formula & space group & method & result \\
\hline
Ag$_{3}$S$_{6}$Sc$_{2}$Y & C2/m & r2SCAN & average electron effective mass 1.60 mₑ \\
Ga$_{2}$STe$_{2}$ & Cc & r²SCAN+rVV10 & 4s orbital population per Ga atom (occupied states) 1.1; occupied Ga 4s band centre relative to the VBM -7.42 eV; 4p orbital population per Ga atom (occupied states) 1.8; 5s orbital population per Te atom (occupied states) 1.7; occupied Te 5s band centre relative to the VBM -10.88 eV; 5p orbital population per Te atom (occupied states) 4.2 \\
BaTa2Nb2O6 & P4/mmm & r2SCAN & 2p orbital population per O atom (occupied states) 4.9; occupied O 2p band centre relative to E$_{F}$ -6.27 eV \\
O$_{10}$Rh$_{3}$Sr$_{4}$ & I4/mmm & r2SCAN & calculated VBM–CBM gap 0.00 eV \\
Ir$_{7}$Rh$_{3}$ & C2/m & r2SCAN & volume-normalized absorption cross section of a small nanosphere in water (400–700 nm) 6.5 μm²/μm³; volume-normalized absorption cross section of a small nanosphere in water (700–1350 nm) 1.8 μm²/μm³ \\
CuMn2(PO4)3 & P-1 & r²SCAN+U & average net Bader charge per Cu atom 1.38 e; average net Bader charge per Mn atom 2.05 e; average net Bader charge per P atom 3.89 e; average net Bader charge per O atom -1.43 e \\
H$_{2}$SnTi$_{3}$ & Ama2 & r2SCAN & 1s orbital population per H atom (occupied states) 1.2; occupied H 1s band centre relative to E$_{F}$ -6.55 eV \\
InPd$_{2}$Ti & Fm-3m & r2SCAN & 4d orbital population per Pd atom (occupied states) 9.3; occupied Pd 4d band centre relative to E$_{F}$ -3.59 eV; 3d orbital population per Ti atom (occupied states) 2.7; occupied Ti 3d band centre relative to E$_{F}$ -2.12 eV; 5s orbital population per In atom (occupied states) 1.1; occupied In 5s band centre relative to E$_{F}$ -6.56 eV \\
AlBiGeO$_{5}$ & Pbam & r²SCAN shifted to the HSE06 gap & n (E ∥ a, λ = 589 nm) 2.12; index of refraction for b-polarized light (589 nm) 2.18; refractive index at 589 nm for light polarized along c 2.16 \\
Cl$_{5}$CuFr$_{2}$ & I4mm & r²SCAN+rVV10 & average net Bader charge per Fr atom 0.88 e; average net Bader charge per Cu atom 1.01 e; average net Bader charge per Cl atom -0.56 e \\
La2SbP & R-3m & r²SCAN+rVV10 & Bader volume averaged over La sites 23.4 Å^3; Bader volume averaged over Sb sites 42.8 Å^3; Bader volume averaged over P sites 34.5 Å^3 \\
Na$_{8}$P$_{4}$Zr & Fd-3m & r2SCAN & energy offset between the first and second valence bands 0.00 eV \\
U2AmO6 & P2 & r²SCAN+U shifted to the HSE06 gap & principal refractive index at 589 nm (axis close to the bc-plane normal) 1.87; index of refraction for b-polarized light (589 nm) 2.27; index of refraction at 589 nm for light polarized 5° from the c-axis 2.39 \\
MnZn2 & I41/amd & r2SCAN & Drude plasma frequency 4.41 eV; Fermi velocity v$_{F}$ (rms) 4.26 ×10⁵ m/s; ρ$_{0}$ × λ 11.9 ×10⁻¹⁶ Ω m²; lowest Drude plasma frequency 3.00 eV; largest intraband plasma frequency 4.97 eV; best-axis ρλ 9.54 ×10⁻¹⁶ Ω m² \\
O$_{3}$Rb$_{3}$Ru & Cmcm & r2SCAN & largest on-site spin moment (sphere-integrated) 0.49 μB \\
chromium metaphosphate (CrP$_{3}$O$_{9}$) & Cc & r²SCAN+U & dE_g/dP 63.0 meV/GPa; calculated slope of E$_{g}$ versus the natural logarithm of volume -4.18 eV; normalized volume derivative of the magnetic moment, (V/M)(dM/dV) 0.01; incompressibility K 66.5 GPa \\